Formula	Symmetry	System	Theory	Remark	Result	measured
Ta-Rh-Au compound Ta4Rh3Au5	Cm	-	DFT (LDA)	-	electronic DOS in a window of about ±0.4 eV centered on the Fermi energy 0.709 states/eV per atom	-
Cs-K-Cu-Ag compound CsK3Cu3Ag	Pmm2	-	HSEsol+SOC	-	electronic DOS in a window of about ±0.4 eV centered on the Fermi energy 0.314 states/eV per atom; Cs4Cu3Ag–K4Cu3Ag mixing energy (Pmm2 endmembers as reference) 6.704 meV per atom	-
Ti-Cd compound Ti2Cd	C2/m	-	AM05	doubtful: the average over energy may be far from the value at the Fermi level itself, and can even change the other way	electronic DOS in a window of about ±0.4 eV centered on the Fermi energy 0.780 states/eV per atom	-
Mo	-	-	DFT-r2SCAN	-	electronic DOS in a window of about ±0.4 eV centered on the Fermi energy 0.593 states/eV per atom; G_VRH 126.6 GPa; Hill-averaged Young's modulus 329.0 GPa; elastic tensor component C11 492.3 GPa; elastic tensor component C12 163.4 GPa; elastic tensor component C44 106.2 GPa	shear modulus 116 GPa (bcc), Young's modulus 317 GPa (polycrystal, as-rolled), C11 440.8 GPa (bcc, single crystal, 298 K), C12 174 GPa (cubic, single crystal), C44 109 GPa (single crystal, 293 K)
niobium tungsten sulfide NbWS4	P2/m	-	r2SCAN+rVV10	-	electronic DOS in a window of about ±0.4 eV centered on the Fermi energy 0.456 states/eV per atom	-
Ti2Mo2S5Se3	P3m1	[11-20], [1-100] shear strain component = +1.12%	BEEF-vdW	-	electronic DOS in a window of about ±0.4 eV centered on the Fermi energy 0.282 states/eV per atom	-
Nb6CN5	P-31m	-	DFT-r2SCAN	-	electronic DOS in a window of about ±0.4 eV centered on the Fermi energy 0.284 states/eV per atom	-
lanthanum manganese ruthenium phosphide LaMnRuP2	I-4m2	-	DFT-HSE06	-	electronic DOS in a window of about ±0.4 eV centered on the Fermi energy 0.374 states/eV per atom	-
zirconium titanium telluride Zr3Ti3Te4	Amm2	-	r2SCAN+D3(BJ)	-	electronic DOS in a window of about ±0.4 eV centered on the Fermi energy 0.665 states/eV per atom; highest zone-center phonon frequency of the computed cell 249.7 cm^-1; Zr3Te2–Ti3Te2 mixing energy (I4/mmm endmembers as reference) 41.97 meV per atom	-
Nb-Ru-Pt compound NbRu2Pt	C2/m	-	DFT-HSE06	-	electronic DOS in a window of about ±0.4 eV centered on the Fermi energy 0.472 states/eV per atom	-
ZrTaSi2Te2	Imma	-	r2SCAN+D3(BJ)	-	electronic DOS in a window of about ±0.4 eV centered on the Fermi energy 0.297 states/eV per atom; highest zone-center phonon frequency of the computed cell 392.6 cm^-1; TaSiTe–ZrSiTe mixing energy (P4/nmm endmembers as reference) 7.686 meV per atom	-
titanium selenide TiSe2	P21/m	-	AM05	-	electronic DOS in a window of about ±0.4 eV centered on the Fermi energy 0.342 states/eV per atom	-
NbNi2	Fmmm	-	DFT-PBEsol	doubtful: it relaxed to a cell whose proportions differ from the given one's by over 8%	electronic DOS in a window of about ±0.4 eV centered on the Fermi energy 0.614 states/eV per atom	-
titanium tungsten silicide TiWSi	Pnma	-	DFT-PBEsol	-	electronic DOS in a window of about ±0.4 eV centered on the Fermi energy 0.474 states/eV per atom	-
Ir-Ag compound Ir5Ag	P4/mmm	-	DFT (LDA)	-	electronic DOS in a window of about ±0.4 eV centered on the Fermi energy 0.938 states/eV per atom	-
platinum titanium niobium sulfide PtTiNb2S8	P3m1	-	GFN1-xTB (tight binding)	doubtful: it relaxed to a cell whose proportions differ from the given one's by over 8%	electronic DOS in a window of about ±0.4 eV centered on the Fermi energy 1.015 states/eV per atom	-